Relaxed structures from a DFT study of Ge on Si's site at the Si core of the basal 90° Shockley partial in SiC (P63mc)

They can include metastable forms and reference structures, such as a clean host or a free molecule. Learned potentials proposed many of the starting structures, and made any amorphous part.

The defect in the dipole's cell (C448GeSi447, charge +2), relaxed in r2SCAN:
896
Lattice="19.5527 -20.1928 -1.5565 17.7566 20.1928 1.5522 0 0 12.3107" pbc="T T T"
Si 8.973 -2.384 -0.185
C 8.889 -5.501 -0.064
C 17.575 -17.964 -0.017
Si 19.372 -17.34 -0.012
C 19.453 -15.448 -0.012
Si 15.945 -14.787 -0.015
Si 21.245 -14.824 -0.013
C 15.971 -12.9 -0.014
C 21.283 -12.922 -0.014
Si 14.21 -12.263 -0.013
Si 19.513 -12.287 -0.013
Si 24.853 -12.315 -0.02
C 14.205 -10.395 -0.014
C 19.52 -10.395 -0.012
C 24.865 -10.401 -0.014
Si 12.43 -9.782 -0.016
Si 17.743 -9.763 -0.011
Si 23.083 -9.762 -0.012
Si 28.433 -9.768 -0.016
C 12.412 -7.911 -0.02
C 17.721 -7.871 -0.01
C 23.074 -7.849 -0.008
C 28.44 -7.834 -0.009
Si 8.882 -7.348 -0.037
Si 14.171 -7.277 -0.012
Si 19.489 -7.243 -0.008
Si 24.855 -7.212 -0.007
Si 30.233 -7.211 -0.016
C 14.13 -5.402 -0.008
C 19.437 -5.351 -0.004
C 24.828 -5.295 -0.001
C 30.254 -5.283 -0.018
Si 10.643 -4.883 -0.019
Si 5.407 -4.81 -0.022
Si 15.874 -4.746 -0.004
Si 21.2 -4.713 -0.004
Si 32.08 -4.695 -0.013
Si 26.617 -4.648 0.021
C 10.653 -3.053 -0.008
C 5.489 -2.925 -0.02
C 15.775 -2.855 0.004
C 21.091 -2.813 -0.003
C 32.153 -2.785 -0.017
Si 13.988 -2.252 0.005
Si 3.788 -2.237 0.009
Si 19.265 -2.202 0.001
Si 24.676 -2.16 0.023
Si 30.37 -2.126 -0.02
C 13.788 -0.365 0.03
C 19.067 -0.314 0.004
C 24.38 -0.258 0.008
C 36.003 -0.303 -0.009
C 30.653 -0.237 -0.017
C 26.564 -2.709 0.065
C 4.052 -0.345 0.069
Si 5.932 0.244 0.122
Si 11.991 0.23 0.072
Si 27.494 0.574 0.079
Si 9.406 0.205 1.202
C 8.071 -3.026 1.362
C 8.969 2.096 1.413
C 20.229 -17.98 1.53
C 22.119 -15.467 1.528
C 16.804 -15.431 1.523
Si 23.92 -14.853 1.521
Si 18.586 -14.806 1.525
C 13.326 -12.875 1.524
C 18.622 -12.911 1.525
C 23.953 -12.941 1.521
Si 16.859 -12.277 1.525
Si 22.179 -12.298 1.525
C 11.55 -10.404 1.524
C 16.86 -10.395 1.526
C 22.19 -10.396 1.527
C 27.539 -10.411 1.522
Si 9.773 -9.8 1.521
Si 15.086 -9.77 1.526
Si 20.408 -9.764 1.528
Si 25.76 -9.763 1.525
C 9.764 -7.939 1.509
C 15.063 -7.889 1.525
C 20.39 -7.863 1.531
C 25.76 -7.837 1.531
Si 11.529 -7.319 1.525
Si 16.824 -7.254 1.529
Si 22.165 -7.233 1.532
Si 27.547 -7.201 1.534
C 6.255 -5.454 1.514
C 11.509 -5.46 1.529
C 16.773 -5.369 1.534
C 22.118 -5.334 1.535
C 27.55 -5.273 1.545
Si 8.028 -4.874 1.456
Si 13.241 -4.783 1.53
Si 18.526 -4.727 1.535
Si 23.89 -4.693 1.537
Si 29.371 -4.658 1.534
C 2.886 -2.87 1.54
C 13.168 -2.893 1.544
C 18.415 -2.833 1.539
C 23.782 -2.788 1.54
C 29.417 -2.739 1.534
Si 6.372 -2.357 1.525
Si 11.395 -2.308 1.527
Si 16.609 -2.216 1.545
Si 21.939 -2.189 1.54
Si 33.114 -2.176 1.525
C 1.341 -0.317 1.548
C 21.713 -0.296 1.539
C 33.355 -0.28 1.502
Si 19.892 0.33 1.545
Si 35.164 0.338 1.524
Si 29.935 0.449 1.524
Si 24.913 0.532 1.547
C 3.351 2.194 1.549
C 19.735 2.22 1.546
C 30.073 2.316 1.545
Si 5.182 2.796 1.543
Si 10.754 2.757 1.516
Si 16.155 2.823 1.548
Si 21.47 2.874 1.548
Si 31.87 2.912 1.537
C 5.248 4.696 1.535
C 10.689 4.66 1.531
C 16.071 4.713 1.544
C 21.402 4.75 1.546
C 31.92 4.789 1.537
Si 7.057 5.305 1.508
Si 12.47 5.315 1.54
Si 17.838 5.357 1.544
Si 23.148 5.406 1.549
Si 28.43 5.476 1.546
C 7.077 7.228 1.526
C 12.445 7.226 1.541
C 17.8 7.251 1.543
C 23.122 7.279 1.544
C 28.424 7.331 1.54
Si 10.655 7.851 1.538
Si 16.013 7.871 1.543
Si 21.342 7.89 1.543
Si 26.652 7.926 1.543
C 10.658 9.771 1.541
C 16.007 9.765 1.543
C 21.33 9.765 1.541
C 26.643 9.781 1.535
Si 14.229 10.401 1.543
Si 19.558 10.397 1.543
Si 24.867 10.389 1.538
C 14.25 12.309 1.546
C 19.572 12.287 1.543
C 24.865 12.253 1.533
Si 16.04 12.929 1.545
Si 21.347 12.901 1.541
C 16.093 14.824 1.548
C 21.388 14.781 1.542
Si 17.891 15.45 1.548
Si 16.253 17.994 1.55
Si 27.605 -2.126 1.58
C 11.157 -0.419 1.593
C 16.398 -0.33 1.562
Si 3.151 0.303 1.566
Si 14.571 0.286 1.585
C 14.386 2.179 1.552
C 24.955 2.337 1.557
Si 26.699 2.98 1.599
C 26.672 4.828 1.557
C 18 17.347 1.554
C 27.923 -0.215 1.656
C 6.744 -0.522 1.757
C 8.277 -0.525 2.471
Si 8.807 -2.355 2.905
Si 8.882 -7.335 3.044
C 8.878 -5.477 3.019
Si 10.617 -4.827 3.049
C 30.768 -0.245 3.001
Si 32.55 0.369 3.039
Si 7.942 2.718 2.971
C 7.955 4.641 3.026
C 17.569 -17.963 3.06
Si 19.367 -17.34 3.066
C 19.45 -15.448 3.064
Si 15.952 -14.777 3.064
Si 21.242 -14.823 3.064
C 15.976 -12.895 3.065
C 21.281 -12.921 3.064
Si 14.211 -12.268 3.066
Si 19.512 -12.288 3.065
Si 24.855 -12.317 3.058
C 14.207 -10.399 3.065
C 19.52 -10.396 3.067
C 24.866 -10.402 3.064
Si 12.433 -9.786 3.062
Si 17.742 -9.765 3.066
Si 23.083 -9.762 3.066
Si 28.433 -9.767 3.064
C 12.418 -7.921 3.058
C 17.719 -7.872 3.068
C 23.074 -7.849 3.07
C 28.44 -7.834 3.073
Si 14.173 -7.278 3.063
Si 19.488 -7.244 3.07
Si 24.856 -7.212 3.071
Si 30.233 -7.211 3.073
C 14.133 -5.403 3.065
C 19.435 -5.352 3.074
C 24.827 -5.296 3.074
C 30.255 -5.285 3.08
Si 5.408 -4.816 3.064
Si 15.873 -4.744 3.073
Si 21.197 -4.715 3.075
Si 32.083 -4.699 3.071
Si 26.615 -4.641 3.076
C 5.494 -2.939 3.072
C 10.575 -2.934 3.057
C 15.773 -2.851 3.081
C 21.084 -2.817 3.077
C 32.164 -2.796 3.073
C 26.558 -2.697 3.076
Si 3.784 -2.247 3.079
Si 13.979 -2.245 3.087
Si 19.261 -2.202 3.08
Si 24.672 -2.161 3.065
Si 30.392 -2.122 3.066
C 13.703 -0.364 3.142
C 3.97 -0.35 3.108
C 19.054 -0.315 3.078
C 24.381 -0.268 3.066
C 35.997 -0.302 3.072
Si 5.765 0.241 3.145
Si 0.504 0.322 3.091
Si 17.247 0.313 3.089
Si 22.504 0.364 3.083
C 6.068 2.131 3.066
C 11.665 2.121 3.087
C 17.076 2.205 3.085
C 22.365 2.247 3.087
C 32.701 2.259 3.069
C 27.535 2.387 3.144
Si 2.488 2.83 3.091
Si 13.454 2.783 3.091
Si 18.825 2.846 3.083
Si 24.079 2.93 3.125
Si 34.487 2.875 3.072
Si 29.284 3.022 3.096
C 13.379 4.681 3.081
C 18.745 4.73 3.082
C 24.04 4.79 3.093
C 29.301 4.862 3.078
Si 9.759 5.277 3.065
Si 15.157 5.336 3.084
Si 20.499 5.378 3.084
Si 25.789 5.446 3.098
Si 31.076 5.449 3.079
C 9.759 7.207 3.075
C 15.123 7.239 3.082
C 20.465 7.262 3.082
C 25.773 7.307 3.083
Si 7.978 7.858 3.069
Si 13.333 7.859 3.082
Si 18.682 7.88 3.082
Si 23.996 7.907 3.082
Si 29.313 7.93 3.08
C 13.332 9.767 3.083
C 18.673 9.765 3.081
C 23.985 9.77 3.077
Si 11.553 10.416 3.081
Si 16.898 10.4 3.082
Si 22.211 10.393 3.08
C 11.567 12.344 3.084
C 16.918 12.298 3.083
C 22.217 12.271 3.079
Si 13.366 12.949 3.083
Si 18.699 12.919 3.083
Si 23.989 12.872 3.072
C 18.752 14.808 3.085
C 13.407 14.853 3.084
Si 20.538 15.428 3.083
Si 15.221 15.466 3.086
C 15.321 17.367 3.087
Si 18.909 17.979 3.093
Si 11.821 0.221 3.189
Si 27.847 0.585 3.449
Si 8.339 0.214 4.293
C 8.057 -3.005 4.496
Si 29.954 0.543 4.471
C 8.797 2.082 4.503
C 20.227 -17.978 4.604
Si 22.037 -17.36 4.608
C 22.118 -15.465 4.602
C 16.803 -15.433 4.602
Si 23.919 -14.852 4.596
Si 18.586 -14.808 4.604
C 13.323 -12.884 4.603
C 18.622 -12.912 4.604
C 23.953 -12.94 4.596
Si 16.859 -12.277 4.605
Si 22.178 -12.298 4.602
C 11.551 -10.403 4.6
C 16.86 -10.395 4.605
C 22.19 -10.396 4.605
C 27.538 -10.413 4.599
Si 9.774 -9.801 4.595
Si 15.086 -9.768 4.603
Si 20.409 -9.763 4.606
Si 25.76 -9.762 4.603
C 9.765 -7.941 4.582
C 15.062 -7.887 4.604
C 20.392 -7.861 4.608
C 25.759 -7.835 4.609
Si 11.528 -7.316 4.588
Si 16.823 -7.254 4.607
Si 22.167 -7.23 4.61
Si 27.542 -7.19 4.613
C 6.256 -5.46 4.596
C 11.507 -5.454 4.582
C 16.772 -5.368 4.611
C 22.123 -5.329 4.613
C 27.53 -5.249 4.624
Si 8.02 -4.865 4.555
Si 13.248 -4.794 4.604
Si 18.525 -4.727 4.614
Si 23.897 -4.685 4.616
Si 29.335 -4.616 4.608
C 2.888 -2.865 4.62
C 13.183 -2.915 4.615
C 18.414 -2.833 4.619
C 23.804 -2.778 4.614
C 29.326 -2.632 4.602
Si 11.415 -2.361 4.627
Si 6.375 -2.297 4.608
Si 16.611 -2.216 4.621
Si 21.943 -2.185 4.615
Si 33.12 -2.177 4.604
C 1.356 -0.317 4.639
C 16.411 -0.33 4.628
C 21.685 -0.3 4.604
C 33.34 -0.281 4.593
Si 14.596 0.289 4.643
Si 19.88 0.329 4.615
Si 35.154 0.339 4.609
Si 25.104 0.387 4.644
C 3.366 2.188 4.633
C 14.402 2.181 4.625
C 19.724 2.22 4.621
C 24.963 2.281 4.642
C 30.136 2.389 4.614
Si 10.684 2.684 4.6
Si 5.202 2.781 4.627
Si 16.162 2.826 4.624
Si 21.459 2.871 4.627
Si 31.893 2.942 4.613
C 10.656 4.619 4.611
C 5.255 4.686 4.615
C 16.075 4.714 4.621
C 21.397 4.751 4.621
C 26.665 4.837 4.642
C 31.938 4.811 4.614
Si 7.064 5.292 4.587
Si 12.453 5.295 4.617
Si 17.84 5.359 4.622
Si 23.141 5.418 4.626
Si 28.429 5.461 4.628
C 7.08 7.22 4.604
C 12.437 7.215 4.618
C 17.802 7.252 4.621
C 23.118 7.288 4.619
C 28.427 7.322 4.62
Si 10.653 7.851 4.614
Si 16.014 7.871 4.62
Si 21.34 7.893 4.62
Si 26.653 7.922 4.621
C 10.658 9.772 4.618
C 16.008 9.766 4.62
C 21.328 9.767 4.619
C 26.643 9.777 4.612
Si 14.23 10.403 4.62
Si 19.557 10.398 4.62
Si 24.868 10.39 4.615
C 14.25 12.312 4.621
C 19.571 12.287 4.621
C 24.867 12.257 4.61
Si 16.04 12.93 4.622
Si 21.346 12.9 4.619
C 16.093 14.826 4.623
C 21.387 14.78 4.62
Si 17.891 15.451 4.625
C 17.999 17.35 4.63
Si 16.251 17.994 4.627
Si 27.38 -2.078 4.667
C 6.593 -0.402 4.687
Si 3.179 0.298 4.665
Si 26.669 2.986 4.674
C 11.027 -0.532 4.837
C 26.877 -0.237 4.786
C 9.484 -0.553 5.513
Si 8.974 -2.384 5.97
C 17.576 -17.964 6.137
Si 19.371 -17.341 6.143
C 19.454 -15.449 6.142
Si 15.943 -14.789 6.141
Si 21.244 -14.824 6.142
C 15.97 -12.901 6.142
C 21.283 -12.922 6.142
Si 14.209 -12.266 6.14
Si 19.513 -12.287 6.142
Si 24.853 -12.315 6.135
C 14.205 -10.396 6.14
C 19.52 -10.395 6.144
C 24.865 -10.401 6.141
Si 12.431 -9.781 6.138
Si 17.743 -9.763 6.143
Si 23.083 -9.761 6.144
Si 28.433 -9.768 6.139
C 12.412 -7.911 6.135
C 17.72 -7.871 6.145
C 23.075 -7.848 6.148
C 28.441 -7.836 6.145
Si 8.882 -7.348 6.118
Si 14.171 -7.277 6.143
Si 19.488 -7.243 6.148
Si 24.856 -7.209 6.149
Si 30.234 -7.214 6.136
C 8.889 -5.501 6.091
C 14.131 -5.401 6.147
C 30.257 -5.292 6.131
Si 10.644 -4.883 6.136
Si 5.407 -4.81 6.133
Si 32.08 -4.694 6.141
C 10.653 -3.053 6.147
C 5.488 -2.925 6.136
C 32.156 -2.784 6.134
Si 30.373 -2.116 6.12
C 24.226 -0.269 6.128
C 36 -0.303 6.143
C 30.633 -0.219 6.059
Si 22.482 0.351 6.149
Si 32.496 0.374 6.116
C 11.692 2.122 6.143
C 32.696 2.258 6.148
Si 7.954 2.722 6.09
C 7.958 4.644 6.125
Si 9.76 5.281 6.145
Si 7.978 7.858 6.146
C 19.436 -5.351 6.152
C 24.827 -5.292 6.157
Si 15.874 -4.746 6.151
Si 21.198 -4.712 6.153
Si 26.615 -4.632 6.184
C 15.777 -2.854 6.161
C 21.086 -2.813 6.155
C 26.56 -2.688 6.239
Si 13.989 -2.252 6.161
Si 3.788 -2.237 6.165
Si 19.263 -2.2 6.158
Si 24.639 -2.128 6.179
C 13.79 -0.364 6.186
C 4.052 -0.345 6.225
C 19.057 -0.313 6.165
Si 11.992 0.23 6.228
Si 0.496 0.323 6.163
Si 17.24 0.313 6.173
C 6.099 2.14 6.183
C 17.072 2.204 6.166
C 22.348 2.245 6.158
C 27.518 2.357 6.214
Si 13.467 2.795 6.155
Si 18.824 2.844 6.164
Si 24.061 2.941 6.161
Si 34.484 2.871 6.153
Si 29.272 2.959 6.169
C 13.385 4.688 6.157
C 18.745 4.729 6.162
C 24.031 4.804 6.157
C 29.294 4.826 6.162
Si 15.161 5.339 6.158
Si 20.5 5.377 6.162
Si 31.067 5.435 6.155
Si 25.781 5.455 6.173
C 9.759 7.209 6.152
C 15.126 7.24 6.159
C 20.466 7.262 6.16
C 25.77 7.315 6.161
Si 13.335 7.858 6.156
Si 18.683 7.88 6.16
Si 23.994 7.909 6.159
Si 29.313 7.932 6.155
C 13.334 9.765 6.157
C 18.673 9.765 6.159
C 23.983 9.772 6.155
Si 11.555 10.411 6.157
Si 16.898 10.399 6.16
Si 22.21 10.394 6.157
C 11.573 12.332 6.16
C 16.918 12.298 6.161
C 22.216 12.271 6.157
Si 13.368 12.946 6.162
Si 18.699 12.919 6.16
Si 23.99 12.869 6.151
C 13.413 14.849 6.163
C 18.751 14.81 6.162
Si 20.538 15.431 6.162
Si 15.223 15.465 6.163
C 15.325 17.366 6.165
Si 18.911 17.98 6.173
Si 5.932 0.243 6.277
Si 27.166 0.545 6.509
Si 9.406 0.206 7.357
C 8.071 -3.026 7.517
Si 8.028 -4.874 7.611
C 33.351 -0.281 7.649
Si 25.078 0.538 7.566
C 8.969 2.096 7.568
C 20.228 -17.98 7.686
C 22.118 -15.467 7.683
C 16.806 -15.43 7.679
Si 23.92 -14.853 7.676
Si 18.587 -14.806 7.68
C 13.327 -12.873 7.679
C 18.623 -12.911 7.681
C 23.953 -12.941 7.676
Si 16.86 -12.275 7.679
Si 22.179 -12.298 7.68
C 11.55 -10.402 7.678
C 16.86 -10.394 7.681
C 22.19 -10.396 7.682
C 27.539 -10.412 7.677
Si 9.773 -9.799 7.676
Si 15.086 -9.769 7.68
Si 20.408 -9.763 7.683
Si 25.76 -9.762 7.681
C 9.764 -7.938 7.665
C 15.063 -7.888 7.68
C 20.391 -7.862 7.686
C 25.761 -7.837 7.686
Si 11.529 -7.319 7.68
Si 16.824 -7.254 7.685
Si 22.165 -7.231 7.687
Si 27.548 -7.2 7.688
C 6.255 -5.454 7.67
C 11.509 -5.46 7.684
C 16.773 -5.368 7.689
C 22.118 -5.332 7.692
C 27.555 -5.275 7.697
Si 13.241 -4.783 7.686
Si 18.526 -4.726 7.692
Si 23.889 -4.686 7.694
Si 29.382 -4.669 7.683
C 2.885 -2.87 7.695
C 13.169 -2.893 7.699
C 18.417 -2.831 7.698
C 23.776 -2.786 7.701
C 29.449 -2.768 7.68
Si 6.371 -2.356 7.681
Si 11.396 -2.308 7.682
Si 16.61 -2.216 7.703
Si 21.937 -2.18 7.698
Si 33.116 -2.177 7.677
Si 27.661 -2.113 7.745
C 11.157 -0.419 7.749
C 1.338 -0.317 7.703
C 16.401 -0.33 7.722
C 21.695 -0.295 7.702
Si 3.15 0.303 7.721
Si 14.572 0.287 7.743
Si 19.893 0.33 7.706
Si 35.16 0.338 7.675
Si 29.935 0.399 7.651
C 3.351 2.194 7.704
C 14.387 2.179 7.708
C 19.729 2.22 7.703
C 30.085 2.292 7.704
C 24.916 2.388 7.706
Si 5.182 2.796 7.699
Si 10.754 2.757 7.671
Si 16.156 2.823 7.705
Si 21.466 2.87 7.7
Si 31.865 2.902 7.692
Si 26.661 3.009 7.733
C 5.248 4.696 7.69
C 10.689 4.66 7.686
C 16.072 4.713 7.7
C 21.4 4.75 7.702
C 31.921 4.784 7.693
C 26.667 4.856 7.718
Si 7.057 5.305 7.663
Si 12.47 5.315 7.695
Si 17.839 5.357 7.7
Si 23.145 5.412 7.704
Si 28.427 5.477 7.692
C 7.077 7.228 7.682
C 12.445 7.226 7.696
C 17.801 7.251 7.699
C 23.12 7.285 7.7
C 28.426 7.333 7.691
Si 10.655 7.851 7.693
Si 16.013 7.87 7.699
Si 21.341 7.892 7.699
Si 26.652 7.928 7.697
C 10.658 9.771 7.696
C 16.007 9.765 7.699
C 21.329 9.766 7.697
C 26.643 9.783 7.69
Si 14.229 10.401 7.698
Si 19.557 10.398 7.698
Si 24.866 10.389 7.693
C 14.25 12.309 7.7
C 19.571 12.288 7.699
C 24.865 12.253 7.689
Si 16.04 12.929 7.7
Si 21.346 12.901 7.696
C 16.093 14.825 7.701
C 21.388 14.782 7.697
Si 17.89 15.45 7.702
C 17.999 17.347 7.708
Si 16.252 17.994 7.703
C 6.744 -0.522 7.913
C 28.164 -0.246 7.857
C 8.277 -0.525 8.626
Si 8.807 -2.355 9.06
C 30.82 -0.273 9.123
Si 7.942 2.718 9.127
C 17.57 -17.963 9.217
Si 19.368 -17.34 9.222
C 19.451 -15.447 9.22
Si 15.958 -14.77 9.218
Si 21.242 -14.823 9.22
C 15.979 -12.89 9.22
C 21.281 -12.921 9.219
Si 14.213 -12.265 9.219
Si 19.512 -12.287 9.22
Si 24.855 -12.317 9.213
C 14.208 -10.397 9.22
C 19.52 -10.395 9.222
C 24.866 -10.402 9.219
Si 12.433 -9.786 9.217
Si 17.742 -9.764 9.221
Si 23.084 -9.762 9.222
Si 28.433 -9.768 9.219
C 12.418 -7.921 9.214
C 17.72 -7.872 9.224
C 23.075 -7.848 9.225
C 28.442 -7.836 9.227
Si 8.882 -7.334 9.199
Si 14.173 -7.278 9.218
Si 19.488 -7.243 9.225
Si 24.857 -7.21 9.225
Si 30.234 -7.214 9.229
C 8.878 -5.476 9.174
C 14.133 -5.403 9.22
C 19.436 -5.351 9.23
C 24.83 -5.294 9.228
C 30.26 -5.292 9.236
Si 5.408 -4.816 9.219
Si 10.617 -4.827 9.204
Si 15.873 -4.744 9.228
Si 21.199 -4.712 9.231
Si 32.089 -4.705 9.227
Si 26.62 -4.64 9.223
C 5.494 -2.939 9.227
C 10.575 -2.934 9.212
C 15.772 -2.851 9.237
C 21.087 -2.815 9.239
C 32.18 -2.808 9.229
C 26.572 -2.7 9.218
Si 3.783 -2.247 9.234
Si 13.979 -2.246 9.243
Si 19.266 -2.201 9.239
Si 24.685 -2.131 9.204
Si 30.415 -2.131 9.21
C 19.066 -0.315 9.245
C 35.992 -0.302 9.227
C 24.416 -0.239 9.168
Si 0.502 0.322 9.246
Si 22.561 0.363 9.21
Si 32.562 0.364 9.201
C 6.068 2.131 9.222
C 11.665 2.121 9.243
C 17.078 2.205 9.243
C 22.361 2.247 9.241
C 32.708 2.257 9.225
Si 2.487 2.83 9.246
Si 13.454 2.783 9.247
Si 18.828 2.845 9.24
Si 24.069 2.941 9.247
Si 34.489 2.874 9.227
Si 29.287 3.03 9.225
C 7.955 4.641 9.181
C 13.38 4.681 9.237
C 18.746 4.73 9.24
C 29.299 4.87 9.225
Si 9.759 5.277 9.22
Si 15.158 5.336 9.239
Si 20.501 5.377 9.239
Si 25.782 5.461 9.249
Si 31.077 5.451 9.23
C 9.759 7.207 9.23
C 15.124 7.239 9.238
C 20.466 7.262 9.238
C 25.771 7.318 9.24
Si 7.978 7.858 9.224
Si 13.334 7.859 9.237
Si 18.683 7.88 9.238
Si 23.994 7.911 9.238
Si 29.314 7.933 9.231
C 13.333 9.767 9.238
C 18.673 9.766 9.237
C 23.983 9.772 9.234
Si 11.554 10.415 9.236
Si 16.898 10.4 9.237
Si 22.21 10.394 9.235
C 11.568 12.342 9.239
C 16.918 12.298 9.238
C 22.216 12.272 9.234
Si 13.367 12.947 9.237
Si 18.699 12.919 9.238
Si 23.989 12.872 9.227
C 13.409 14.85 9.237
C 18.751 14.809 9.24
Si 20.538 15.429 9.238
Si 15.221 15.465 9.24
C 15.323 17.366 9.24
Si 18.908 17.979 9.248
C 13.703 -0.364 9.298
C 3.97 -0.349 9.263
Si 5.765 0.241 9.3
Si 11.821 0.221 9.344
Si 17.253 0.313 9.251
C 27.532 2.385 9.276
C 24.035 4.804 9.253
Si 27.826 0.575 9.499
Si 8.339 0.214 10.448
Ge 29.929 0.548 10.642
C 9.765 -7.94 10.738
Si 11.528 -7.316 10.744
C 11.507 -5.454 10.737
Si 8.02 -4.864 10.71
C 8.057 -3.005 10.651
Si 25.131 0.406 10.744
C 8.797 2.082 10.658
Si 7.064 5.292 10.743
C 20.227 -17.978 10.76
Si 22.038 -17.36 10.764
C 22.118 -15.465 10.757
C 16.804 -15.431 10.758
Si 23.92 -14.851 10.751
Si 18.587 -14.807 10.76
C 13.325 -12.876 10.759
C 18.623 -12.911 10.76
C 23.953 -12.94 10.752
Si 16.86 -12.275 10.76
Si 22.178 -12.298 10.757
C 11.55 -10.403 10.756
C 16.86 -10.393 10.761
C 22.19 -10.396 10.76
C 27.539 -10.413 10.754
Si 9.773 -9.8 10.751
Si 15.086 -9.768 10.759
Si 20.409 -9.762 10.761
Si 25.76 -9.762 10.758
C 15.062 -7.886 10.759
C 20.393 -7.86 10.764
C 25.76 -7.835 10.764
Si 16.824 -7.254 10.762
Si 22.169 -7.229 10.764
Si 27.544 -7.193 10.765
C 6.256 -5.46 10.751
C 16.772 -5.369 10.767
C 22.127 -5.326 10.768
C 27.534 -5.253 10.774
Si 13.247 -4.794 10.76
Si 18.525 -4.728 10.769
Si 23.904 -4.68 10.766
Si 29.34 -4.62 10.761
C 2.888 -2.865 10.775
C 13.182 -2.915 10.77
C 18.414 -2.834 10.775
C 23.822 -2.764 10.768
C 29.336 -2.629 10.755
Si 11.414 -2.361 10.782
Si 6.375 -2.297 10.763
Si 16.611 -2.217 10.777
Si 21.96 -2.185 10.771
Si 33.123 -2.179 10.761
Si 27.393 -2.11 10.799
C 6.593 -0.402 10.842
C 1.355 -0.317 10.794
C 16.412 -0.331 10.785
C 21.749 -0.295 10.764
C 33.345 -0.282 10.759
Si 3.178 0.298 10.82
Si 14.597 0.288 10.799
Si 19.907 0.332 10.776
Si 35.157 0.339 10.769
C 3.365 2.188 10.788
C 14.402 2.181 10.781
C 19.733 2.22 10.781
C 24.972 2.29 10.779
C 30.143 2.465 10.765
Si 10.684 2.684 10.755
Si 5.202 2.781 10.782
Si 16.163 2.826 10.78
Si 21.468 2.87 10.775
Si 26.671 3.004 10.786
Si 31.906 2.957 10.762
C 10.656 4.619 10.766
C 5.255 4.686 10.77
C 16.076 4.714 10.777
C 21.401 4.75 10.78
C 26.669 4.846 10.79
C 31.946 4.824 10.768
Si 12.453 5.295 10.772
Si 17.841 5.359 10.777
Si 23.143 5.419 10.782
Si 28.431 5.472 10.773
C 7.08 7.22 10.759
C 12.437 7.215 10.773
C 17.802 7.252 10.777
C 23.119 7.288 10.78
C 28.427 7.329 10.772
Si 10.653 7.851 10.77
Si 16.014 7.871 10.776
Si 21.34 7.893 10.777
Si 26.652 7.926 10.776
C 10.658 9.771 10.774
C 16.008 9.766 10.776
C 21.329 9.767 10.775
C 26.643 9.78 10.769
Si 14.23 10.403 10.775
Si 19.556 10.398 10.776
Si 24.867 10.391 10.77
C 14.25 12.311 10.777
C 19.57 12.287 10.776
C 24.866 12.258 10.766
Si 16.04 12.93 10.777
Si 21.345 12.9 10.774
C 16.092 14.825 10.779
C 21.387 14.78 10.775
Si 17.89 15.451 10.78
C 17.998 17.35 10.786
Si 16.25 17.994 10.782
C 26.885 -0.255 10.864
C 11.026 -0.532 10.992
C 9.483 -0.553 11.668
Si 7.953 2.722 12.246
Si 0.498 0.323 12.32
Si 17.243 0.313 12.326
Si 22.513 0.371 12.316
Si 32.512 0.377 12.285
C 6.099 2.14 12.338
C 11.691 2.122 12.298
C 17.075 2.204 12.322
C 22.369 2.249 12.319
C 32.693 2.262 12.304
C 27.535 2.373 12.333
Si 13.466 2.795 12.31
Si 18.827 2.844 12.319
Si 24.083 2.935 12.297
Si 34.486 2.873 12.309
Si 29.302 3.013 12.313
C 7.958 4.644 12.281
C 13.384 4.688 12.312
C 18.746 4.729 12.317
C 24.042 4.792 12.319
C 29.296 4.856 12.319
Si 9.76 5.281 12.3
Si 15.16 5.339 12.313
Si 20.5 5.377 12.317
Si 31.076 5.448 12.308
Si 25.789 5.451 12.327
C 9.759 7.209 12.307
C 15.125 7.24 12.314
C 20.466 7.261 12.316
C 25.773 7.31 12.318
Si 7.978 7.858 12.301
Si 13.334 7.858 12.311
Si 18.683 7.88 12.316
Si 23.995 7.908 12.316
Si 29.313 7.933 12.311
C 13.334 9.765 12.313
C 18.673 9.765 12.315
C 23.985 9.771 12.311
Si 11.555 10.411 12.314
Si 16.898 10.399 12.315
Si 22.211 10.393 12.313
C 11.572 12.333 12.318
C 16.917 12.298 12.316
C 22.217 12.27 12.312
Si 13.369 12.944 12.319
Si 18.699 12.919 12.316
Si 23.99 12.87 12.307
C 13.414 14.846 12.322
C 18.751 14.81 12.318
Si 20.538 15.431 12.317
Si 15.224 15.464 12.32
C 15.327 17.365 12.323
Si 18.911 17.98 12.328
